Task: estimate the LDA result for CrCdGaF6 [P312] (remark: doubtful: it relaxed to a cell whose proportions differ from the given one's by over 8%).
Answer: volume 14.4 A^3/atom

Task: estimate the HSE06 result for Zn2PtPdIr2Ca4 [Cm, No. 8].
Answer: volume 20.8 A^3/atom

Q: What does SevenNet-0 (machine-learned potential) give for Sc2Pt4Cu2B [I4/mmm]?
A: The volume is 14.7 A^3/atom.

Task: estimate the GGA-PBEsol result for Zn6InMg3Ca2 [I4mm, No. 107].
Answer: volume 19.5 A^3/atom